Computed values

| Formula | Symmetry | Case | experimental value | Functional | Remark | Result |
|---|---|---|---|---|---|---|
| tetragonal MnCo3Fe2Ni2 | P-4m2 | - | - | HSE06 hybrid DFT | not the ground state | net magnetic moment μ 2.0 μB/atom |
| LaH3 | P63/mmc | - | - | DFT (PBEsol) | - | heat of formation -0.6 eV atom⁻¹ |
| tetragonal Ti5Co4Al | P4/mmm | -2% biaxial strain in the (110) plane | - | DFT (PBEsol) | - | largest on-site spin moment 0.577 Bohr magnetons; average in-plane stress (tensile positive) -4.809 GPa |
| tetragonal CS2 | P42/mnm | at 0.5 GPa | - | HSE03 | - | calculated band-gap energy 3.6 eV |
| ScHTeSe | Cmc21 | - | - | r²SCAN+rVV10 | doubtful: it includes the strain energy of another functional's geometry | heat of formation -1.0 eV atom⁻¹ |
| trigonal Ti2CN | P3m1 | - | - | r2SCAN meta-GGA | - | mass per unit volume 5.101 g cm⁻³; mean nearest-neighbour distance 2.130 angstrom; length of lattice vector a 2.986 angstrom; lattice parameter c 15.40 angstrom |
| tetragonal URh2Ge2 | I4/mmm | +2.4% uniaxial strain along [100], other dimensions held | unstrained URh2Ge2 (phase not stated): band gap 0 eV (a metal, no gap) | HSE12s | - | calculated band-gap energy 0.0 eV |
| tetragonal MgScRhPt | P42/mmc | - | - | SG4 | doubtful | configurational energy (F-43m ordering taken as zero) -16.62 meV atom⁻¹ |
| trigonal Hf6PtSn | P-3 | +1.5% biaxial strain in the (0001) plane | - | DFT (PBEsol) | - | density of electronic states g(E) within roughly 0.4 eV on either side of the Fermi level 0.840 states/eV per atom; E_strained − E_unstrained 5.960 meV atom⁻¹; average in-plane stress (tensile positive) 3.207 GPa |
| Cd3ZnSe3Te | Pm | - | - | r2SCAN meta-GGA | - | heat of formation -0.7 eV atom⁻¹ |
| tetragonal In2GaAlAs4 | I-42m | - | - | MACE-MPA-0 (machine-learned potential) | - | heat of formation -0.3 eV atom⁻¹ |
| Hf2Co2Pt | P4/mbm | - | - | PET-OMat-S (machine-learned potential) | - | volume per atom 15 Å^3/atom |